{"compound": "substitutional Ti at the Ta site 4.2 Å below the Si-terminated TaSi₂(101̄2) surface", "method": "r2SCAN+rVV10 on rescaled rev-vdW-DF2 geometries", "remark": "the same calculation in rev-vdW-DF2 missed its lab check on pure metals", "substitutional formation energy E_form (Ti supplied by solid titanium, Ta removed to solid tantalum) [eV]": -0.17}
{"compound": "Si in place of one Ti atom 1.8 Å below the Si-terminated C54-TiSi2(111) surface", "system": "axes a < b < c, Si relaxes off the site", "method": "BEEF-vdW on rescaled rev-vdW-DF2 geometries", "remark": "the same calculation in rev-vdW-DF2 missed its lab check on pure metals; the clean surface is partly reconstructed", "substitutional formation energy E_form (Si supplied by solid silicon, Ti removed to solid titanium) [eV]": 3.64, "E_segr from a like site at 4.7 Å depth to this site (negative if exothermic) [eV]": -0.45}
{"compound": "substitutional Ag at a lattice site 2.2 Å below the stepped Rh(211) surface", "method": "r2SCAN+rVV10 on rescaled rev-vdW-DF2 geometries", "remark": "the same calculation in rev-vdW-DF2 missed its lab check on pure metals; the slab may have a lower magnetic state", "substitutional formation energy E_form (Ag supplied by solid silver, Rh removed to solid rhodium) [eV]": 0.97, "E_segr from a like site at 4.5 Å depth to this site (negative if exothermic) [eV]": -0.21}
{"compound": "Co/Si-terminated CoSi(100) with one Si atom in the outermost plane replaced by W", "method": "r2SCAN+rVV10 on rescaled rev-vdW-DF2 geometries", "remark": "the same calculation in rev-vdW-DF2 missed its lab check on pure metals; the slab may have a lower magnetic state; the clean slab may be magnetic", "substitutional formation energy E_form (W supplied by solid tungsten, Si removed to solid silicon) [eV]": 2.45}
{"compound": "single Zn-for-Mo substitution in the uppermost atomic plane of Mo(110)", "method": "r2SCAN+rVV10 on rescaled rev-vdW-DF2 geometries", "remark": "the same calculation in rev-vdW-DF2 missed its lab check on pure metals", "substitutional formation energy E_form (Zn supplied by solid zinc, Mo removed to solid molybdenum) [eV]": -0.52, "E_segr from a like site at 4.4 Å depth to this site (negative if exothermic) [eV]": -1.03}
{"compound": "Ge in place of one Ru atom 1.3 Å below the Al-terminated RuAl(100) surface", "method": "rev-vdW-DF2", "remark": "this method missed its lab check on pure metals; metastable, as the impurity lies lower away from the site", "substitutional formation energy E_form (Ge supplied by solid germanium, Ru removed to solid ruthenium) [eV]": 1.73, "E_segr from a like site at 4.3 Å depth to this site (negative if exothermic) [eV]": 0.85}
{"compound": "Ni in place of one Cu atom 3.7 Å below the Cu(110) surface", "method": "RPBE on rescaled rev-vdW-DF2 geometries", "remark": "the same calculation in rev-vdW-DF2 missed its lab check on pure metals", "substitutional defect formation energy E_f (μ_Ni from ferromagnetic bulk Ni, μ_Cu from bulk Cu) [eV]": -0.03}
{"compound": "substitutional Hf at a lattice site 0.8 Å below the stepped Ru(101̄5) surface", "method": "rev-vdW-DF2", "remark": "this method missed its lab check on pure metals", "substitutional formation energy E_form (Hf supplied by solid hafnium, Ru removed to solid ruthenium) [eV]": -1.82, "E_segr from a like site at 3.9 Å depth to this site (negative if exothermic) [eV]": -0.91}
{"compound": "one Mg atom filling a single Ni vacancy 1.7 Å beneath the Ni/Si-terminated (111) facet of NiSi", "system": "axes b < a < c, Mg relaxes off the site", "method": "RPBE on rescaled rev-vdW-DF2 geometries", "remark": "the same calculation in rev-vdW-DF2 missed its lab check on pure metals; a host atom moved far off its site; metastable, as a structure with a displaced host atom lies lower", "Mg_Ni defect formation energy (μ_Mg from solid Mg, μ_Ni from ferromagnetic bulk Ni) [eV]": 1.70, "E_segr from a like site at 4.0 Å depth to this site (negative if exothermic) [eV]": -0.72}
{"compound": "Br in place of one Si atom in the top plane of the Mo/Si-terminated tetragonal MoSi2(110) surface", "system": "Br relaxes off the site", "method": "rev-vdW-DF2", "remark": "this method missed its lab check on pure metals", "ΔE for host + HBr(g) → host with Br replacing one Si + ½ H₂(g) + Si(s) [eV]": -0.63, "E_segr from a like site at 4.5 Å depth to this site (negative if exothermic) [eV]": -4.45}
{"compound": "Co/Si-terminated CoSi₂(110) with one Si atom in the outermost plane replaced by F", "system": "F relaxes off the site", "method": "BEEF-vdW on rescaled rev-vdW-DF2 geometries", "remark": "the same calculation in rev-vdW-DF2 missed its lab check on pure metals", "ΔE for host + HF(g) → host with F replacing one Si + ½ H₂(g) + Si(s) [eV]": 0.00, "E_segr from a like site at 3.8 Å depth to this site (negative if exothermic) [eV]": -2.80}
{"compound": "Ga substituting for one Si atom in the outermost atomic layer of Si-terminated NbSi₂(101̄2)", "method": "r2SCAN+rVV10 on rescaled rev-vdW-DF2 geometries", "remark": "the same calculation in rev-vdW-DF2 missed its lab check on pure metals", "substitutional impurity formation energy (μ_Ga set by gaseous GaH₃ minus 3/2 H₂, μ_Si by bulk solid Si) [eV]": -1.13, "E_segr from a like site at 4.1 Å depth to this site (negative if exothermic) [eV]": -0.08}
{"compound": "one P atom filling a single Al vacancy 4.1 Å beneath the Al/Co-terminated (110) facet of CoAl", "method": "RPBE on rescaled rev-vdW-DF2 geometries", "remark": "the same calculation in rev-vdW-DF2 missed its lab check on pure metals", "substitutional impurity formation energy (μ_P set by gaseous PH₃ minus 3/2 H₂, μ_Al by bulk solid Al) [eV]": 0.69}
{"compound": "W in place of one Ir atom 0.7 Å below the stepped Ir(211) surface", "method": "rev-vdW-DF2", "remark": "this method missed its lab check on pure metals", "substitutional formation energy E_form (W supplied by solid tungsten, Ir removed to solid iridium) [eV]": -0.93, "E_segr from a like site at 4.6 Å depth to this site (negative if exothermic) [eV]": 0.16}
{"compound": "I substituting for one Al atom in the first atomic layer of Al-terminated γ-TiAl(110)", "system": "indices of the four-atom cell", "method": "r2SCAN+rVV10 on rescaled rev-vdW-DF2 geometries", "remark": "the same calculation in rev-vdW-DF2 missed its lab check on pure metals; the slab may have a lower magnetic state", "ΔE for host + HI(g) → host with I replacing one Al + ½ H₂(g) + Al(s) [eV]": -0.77, "E_segr from a like site at 5.5 Å depth to this site (negative if exothermic) [eV]": -3.24}
{"compound": "substitutional Mo at the Si site 4.2 Å below the Si-terminated (011) surface of MnP-type RhSi", "system": "axes b < a < c", "method": "rev-vdW-DF2", "remark": "this method missed its lab check on pure metals; a whole plane shifted sideways, so it may depend on the slab's size", "substitutional formation energy E_form (Mo supplied by solid molybdenum, Si removed to solid silicon) [eV]": 3.30}